Computed values

At the MACE-MPA-0 (machine-learned potential) level, AlMgO4Sc (space group R3m, #160) (+1% biaxial strain in the (0001) plane) shows a volume of 11.2 Å³ per atom.